{"formula": "Sn3S4Se2", "case": "As dopant on a Se site (AsSe) in a sheet, x_As = 16.7%", "xc": "PBEsol+D3(BJ)", "vacuum work function [eV]": 6.0}
{"formula": "ZrGa2Al3", "case": "thin film exposing the (001) face, around 12 Å in thickness, indices relative to the ordered structure's axes, outermost Al exchanged for Zn", "xc": "HISS", "vacuum work function [eV]": 4.5}
{"formula": "CaNi2Ga", "sg": "P63/mmc", "case": "(10-10) surface, 10.6 Å film", "xc": "HISS", "vacuum work function [eV]": 3.2}
{"formula": "(100)-oriented Zr6AuAg surface", "sg": "No. 139", "case": "film 11.2 angstroms in thickness", "xc": "HSE06", "vacuum work function [eV]": 3.8}
{"formula": "TiCoAl", "sg": "Cmcm", "case": "(001) surface, 10.0 Å film", "xc": "MS-PBEl", "vacuum work function [eV]": 4.0}
{"formula": "Ca2Ni2GaC", "sg": "Immm", "case": "(100) surface, 4.0 Å film", "xc": "r2SCAN", "vacuum work function [eV]": 3.4}
{"formula": "(10-10)-oriented TaFeB surface", "sg": "No. 189", "case": "film 10.2 angstroms in thickness", "xc": "r2SCAN", "remark": "doubtful", "vacuum work function [eV]": 3.8}
{"formula": "Cr3Pd2", "case": "thin film exposing the (110) face, ≈8 Å thick, Cr → V substitution at the outermost Cr sites", "xc": "vdW-DF-C09", "vacuum work function [eV]": 4.7}
{"formula": "USiSe", "sg": "I4/mmm", "case": "(100) surface, 7.7 Å film", "xc": "PBEsol", "vacuum work function [eV]": 4.0}
{"formula": "(110)-oriented CrNi5Zn4 surface", "sg": "No. 123", "case": "film 5.5 angstroms in thickness", "xc": "HSE06", "remark": "doubtful: the cells may be in different spin or electronic states, so their differences needn't come from the stated change", "vacuum work function [eV]": 4.5}
{"formula": "Mg4ZnSn3", "sg": "P4/mmm", "case": "(110) surface, 11.3 Å film", "xc": "PBEsol", "vacuum work function [eV]": 3.9}
{"formula": "(110)-oriented Ti3ZnAl2 surface", "sg": "No. 123", "case": "film 7.9 angstroms in thickness", "xc": "LDA", "vacuum work function [eV]": 3.7}